With PBEsol on HSE06 geometries, we obtain for the Zr-O pair (Zr_Y–O_i) in cubic Y2O3 (Ia-3, no. 206) (charge 0, spin 1/2, on the Y site with 6 O at a mean 2.28 Å, about C1 symmetry, nucleus: Y with 7 O at 2.24 to 2.48 Å, 2.3 Å from the atom with the most spin) (remark: this charge is never the stable one; the isotropic part lacks core polarization) a ⁸⁹Y isotropic hyperfine coupling constant of 4.21 MHz and a ⁸⁹Y dipolar hyperfine coupling constant T (A∥ = A_iso + 2T) of -0.75 MHz.
With RPBE//rev-vdW-DF2, we obtain for the reaction Si2H6* → 2 SiH3* on Ru/Si-terminated CsCl-type RuSi(110) precovered with 2.1 tmm per nm² (0.97 nm² cell, tmm: trimethylenemethane) (remark: not checked against measurements; an adsorbate has partly split; it may split as it lands) a ΔE_rxn (species adsorbed separately) of -0.56 eV.
Calculations on diffusion of the pair of substitutional W and a vacancy on Ta sites along the (11-21) twin boundary in WC-type TaN with PBEsol (remark: not checked against measurements; not relaxed in its magnetic state) yield a minimum migration barrier over directions, relative to the bulk value of -1.60 eV and a migration barrier in the easiest direction minus the bulk's, plus the segregation energy of -2.69 eV.
With r²SCAN on r²SCAN+rVV10 geometries, we obtain for a surface Ti atom (bonded to H and 8 Si, and to Si of the adsorbate; level with the adsorbate-free surface's top heavy atom; one of 2 alike) beside reacted SiH3Cl (split into SiH3 (on Si and Ti) and Cl (on Ti)) on TiSi2(001) (Strukturbericht C54, clean surface) (θ = 0.64 nm⁻²) (remark: the thin slab distorts; the surface is metastable, as it has a lower form; other products may be lower) a ground-state QTAIM charge of Ti of 1.30 e and a final-state Bader charge of Ti, including the core-hole charge of 0.89 e.
With HSE06 ΔSCF on r²SCAN geometries, we obtain for As on Ga's site next to Zn on Ga's site in zinc-blende GaAs (F-43m) (charge +1, atom: As with 4 As at 2.47 to 2.49 Å, part of the defect) (remark: such values missed their lab check; one k-point can split like atoms by about 0.3 eV) an As 3d BE shift vs. pristine crystal of 2.22 eV.
Calculations on a Ga atom (with a share of the trapped electrons; neighbours O at 1.89, 2.02, 2.10 and 2.10 Å; nearest metal Ga at 2.54 Å; 1.51 Å from the defect) at an O vacancy holding one H (charge -1; as H on metal; the missing O was bonded to 3 Ga; nearest metals Ga at 1.4 Å, Ga at 1.5 Å, Ga at 2.6 Å, Ga at 2.8 Å and Ga at 3.4 Å) in Ga2O3 (amorphous) with LAK ΔSCF on r²SCAN geometries (remark: not checked against measurements; a learned potential made the glass; the structure isn't a minimum in HSE06; metals trap two of the electrons; without the cell's charged background, about 0.2 eV higher per unit of positive charge) yield a Ga 2p BE shift vs. mean Ga BE of the defect-free film of -0.50 eV.
With r²SCAN-D4//ωB97X-D3(BJ), we obtain for the gas-phase dissociative electron attachment e⁻ + BMe2(CH2Ph) → BMe(CH2Ph)⁻ + CH3 (remark: not checked against measurements) a 0 K thermochemical limit for the reaction of 3.98 eV.
Calculations on an Ag atom occupying an Al lattice site (Ag_Al) in yttrium aluminum nitride YAl3N4 (Cm, no. 8) (alloy with ordered site occupancy, 2a crystallographic site with 4 adjacent nitrogen atoms, 1.96 Å away on average) with r²SCAN with HSE06 band edges (remark: such peaks were too low in GaN) yield a photoluminescence peak energy for radiative recombination of a conduction-band electron with the defect in charge state -1 of 1.60 eV.
Calculations on C on O's site next to Sc on Hf's site in monoclinic HfO2 (P21/c) (charge +1, at a 3-fold site of O, C1 symmetry) with RPBE at r²SCAN's lattice (remark: the ground state's spin is unsure) yield a C-O bond distance at the defect site of 1.320 Å.
Calculations on the etch step (*O)2SiF2 + HF(g) + NH3(g) → (*O)SiF3 + *OH + NH3(g) (HF breaking the Si-O back bond, with NH3 as the proton's relay; once the site has reacted with 1 HF) on amorphous SiO2 surface with 1.4 free OH/nm² (Si center, neighbors before reaction F (1.58 Å), F (1.58 Å), O (1.59 Å) and O (1.61 Å), scission of the 1.59 Å bond, 1.45 nm² cell) with transition-state theory on HSE06-D3(BJ)//r²SCAN+rVV10 with a ωB97M-V cluster correction (remark: r2SCAN+rVV10 missed its lab check on barriers; a barrierless path may exist; one patch of a glass that a learned potential made; one site of one small amorphous model; other bonds change too; the products lie above the transition state; the saddle may be that of another motion; the surface is metastable, as it has a lower form) yield a log₁₀ k at 25 °C from an intermediate, k in s⁻¹ of 3.0, a log₁₀ k at 250 °C from an intermediate, k in s⁻¹ of 7.9 and a log₁₀ k at 600 °C from an intermediate, k in s⁻¹ of 10.5.
With r²SCAN+rVV10, we obtain for Zn_4 supported on non-terminated Ge(100) with a p(2×2) buckled-dimer structure (best structure from the search, no reaction with the substrate) (remark: this method missed its lab check; may include a change of the surface itself) an island binding energy per atom with respect to well-separated adatoms (> 0 if bound) of 0.19 eV, a detachment energy of one atom to an isolated adatom of 0.08 eV, an excess energy per atom relative to the bulk metal of 0.25 eV, a binding energy per atom relative to free atoms (positive = bound) of 1.44 eV and an E_frag (2 + 2 atoms, fragments adsorbed) of 0.25 eV.
Calculations on gaseous RuOF2 (name: difluorooxoruthenium) with G0W0@ωB97X-D3(BJ)//ωB97X-D3(BJ) (remark: not checked against measurements) yield a binding energy of the occupied level numbered 1 from the HOMO, degenerate sets counted once of 10.6 eV, a binding energy of the occupied level numbered 2 from the HOMO, degenerate sets counted once of 10.8 eV, a binding energy of the occupied level numbered 3 from the HOMO, degenerate sets counted once of 14.4 eV, a binding energy of the occupied level numbered 4 from the HOMO, degenerate sets counted once of 14.8 eV, a binding energy of the occupied level numbered 5 from the HOMO, degenerate sets counted once of 15.3 eV and a binding energy of the occupied level numbered 6 from the HOMO, degenerate sets counted once of 15.9 eV.
Calculations on the reaction Rh(CH2CHCHCH2)(Cp)* → Rh(CH2CHCHCH2)* + (Cp)* on Rh(211) precovered with 11.2 H per nm² (surface cell area 1.78 nm²) with harmonic transition-state theory on rev-vdW-DF2 (remark: this method missed its lab check on clean surfaces' barriers; may be too fast, as any rise to the separated fragments isn't counted) yield a log10 of the rate constant of the forward reaction in s⁻¹ at 200 °C of 10.2, a log10 of the rate constant of the forward reaction in s⁻¹ at 300 °C of 10.7, a log10 of the rate constant of the forward reaction in s⁻¹ at 400 °C of 11.2 and a log10 of the reactive sticking coefficient at 300 °C, neglecting site blocking by the layer of 0.0.
Calculations on the Ge-O pair (Ge_Al–O_N) in aluminum nitride AlN (q = +1, S = 1/2, approximate Cs symmetry) with DD-PBE0 on HSE06 geometries (remark: this charge is never the stable one) yield a combined contribution of all aluminum atoms to the net spin magnetisation of 0.07 electrons, a combined contribution of all germanium atoms to the net spin magnetisation of 0.43 electrons, a combined contribution of all nitrogen atoms to the net spin magnetisation of 0.33 electrons and a combined contribution of all oxygen atoms to the net spin magnetisation of 0.17 electrons.
Calculations on the recoil ejection of SiF(NH2) from the surface of β-Si3N4(0001) bearing 6.0 NH2/nm² and 6.0 NH/nm², then modified with 0.7 added HF/nm² (SiF(NH2) recoiling as a unit along the outward normal, bound to the surface by 2 Si–N bonds, its Si initially 1.57 Å below the uppermost atom, 1.50 nm² supercell at 0 K) with PBEsol on r²SCAN geometries (remark: not checked against measurements) yield a neutral SiF(NH2) removal energy at frozen geometry of 8.73 eV.
With PBEsol on r²SCAN geometries, we obtain for In solute in hafnium nitride HfN (Fm-3m, no. 225) (Δμi ≤ 0 and vacancy E_f ≥ 0 as the only bounds on the rich limits, no limits from other compounds) (remark: the same calculation in r2SCAN missed its lab check) a Hf-rich equilibrium activation enthalpy of diffusion via V_Hf, with its most stable site as the zero of energy of 6.45 eV, a Hf-rich equilibrium activation enthalpy of diffusion via V_N, with its most stable site as the zero of energy of 5.64 eV, a N-rich equilibrium activation enthalpy of diffusion via V_Hf, with its most stable site as the zero of energy of 4.55 eV and a N-rich equilibrium activation enthalpy of diffusion via V_N, with its most stable site as the zero of energy of 11.33 eV.
Calculations on Cu on Zn's site next to In on Zn's site in wurtzite ZnO (P63mc) (charge +1, spin 1/2, about C1 symmetry, nucleus: O with 1 Cu at 1.91 Å and 3 Zn at 1.95 to 2.01 Å, 1.91 Å from the atom with the most spin) with r²SCAN on HSE06 geometries (remark: in a test radical the isotropic part was over 25% off the all-electron value) yield an isotropic hyperfine parameter a for ¹⁷O of -21.7 MHz and an axial component of the ¹⁷O hyperfine tensor, (A∥ − A_iso)/2 of -14.4 MHz.
With ωB97M-V//ωB97X-D3(BJ), we obtain for the gas-phase reaction of (η5-C5H5)Rh(CO)2 with HBr to form RhBr(CO)2 and C5H6 (remark: this method missed its lab check on activation energies; a lower saddle may exist) an activation enthalpy ΔH‡ at 298 K for the singlet pathway from isolated reactants of 97.5 kJ/mol.
Calculations on EtCp ligand dissociation, Al(N(CH3)2)2(EtCp)* → Al(N(CH3)2)2* + (EtCp)*, on the Al-terminated NiAl(100) surface with rev-vdW-DF2 (remark: this method puts whole depositions too far uphill; an adsorbate's ring lies on the surface, and has nearly left its metal) yield a ΔE_rxn (species adsorbed separately) of -0.54 eV.
With r²SCAN ΔSCF, we obtain for an O atom (of a hydroxyl; neighbours Ga at 1.90 Å (which has 4 O), Ga at 1.93 Å (4 O); H at 1.000 Å; 1.0 Å from the defect) at interstitial H (charge +1; as a hydroxyl; nearest metals Ga at 2.4 Å, Zn at 2.5 Å, Ga at 2.5 Å, Ga at 2.6 Å and Zn at 3.3 Å) in amorphous Ga-Zn oxide (Ga:Zn = 2:1) (remark: a learned potential made the glass; without the cell's charged background, about 0.2 eV higher per unit of positive charge) an O 1s BE shift vs. mean O BE of the defect-free film of 1.90 eV.
Calculations on SrTiO3 in the cubic Pm-3m structure with 1.23% of the O atoms replaced by H (6.2×10²⁰ cm⁻³) (without spin-orbit coupling, periodic arrangement of neutral dopant atoms, undoped bulk r2SCAN cell dimensions) with r2SCAN (remark: not checked against measurements) yield a Fermi energy measured from the bottom of the conduction band for rigid filling of the undoped host bands with as many electrons of 0.112 eV and a g(EF) of the undoped host in the rigid-band model at equal electron concentration of 9.3e+21 per eV per cm³.
With RPBE on rescaled rev-vdW-DF2 geometries, we obtain for diffusion of subsurface O toward the Co/Si-terminated CoSi2(110) surface (most weakly bound atom of a 4.9 atoms/nm² O adlayer (4 per cell), the rest remaining adsorbed, from its most stable site at a depth of 2.15–4.3 Å to its most stable subsurface site within 2.15 Å of the surface) (remark: not checked against measurements; not the effective barrier, as the route passes a lower minimum that would trap the atom) an energy of the saddle point relative to the starting site, without zero-point energy of 0.57 eV.
Calculations on MoSi2 thermal ALD using MoI4 as the first precursor and Si2H6 as the second, on the Mo/Si-terminated tetragonal MoSi2(110) substrate (doses: 10 Pa for 2 s then 100 Pa for 10 s, with 5 s purges) with a mean-field microkinetic model on RPBE//rev-vdW-DF2 (worse than guessing on published processes) (remark: this model missed its lab check; growth from the precursor alone may be false; some by-products' volatility is assumed; a dose's limit may be the assumed depth at some temperatures) yield a minimum temperature of the ALD window, scanned from 50 to 400 °C of 250 °C and a T_max of the ALD window (temperature scan from 50 to 400 °C) of 350 °C.
With r2SCAN, we obtain for a Cr atom occupying an Al lattice site (Cr_Al) in AuAl2 intermetallic (Fm-3m, no. 225) (Δμi ≤ 0 and vacancy E_f ≥ 0 as the only bounds on the rich limits, no limits from other compounds) (remark: not checked against measurements) a solution energy of Cr under Au-rich conditions, relative to bulk Cr of 0.58 eV and a solution energy of Cr under Al-rich conditions, relative to bulk Cr of 1.31 eV.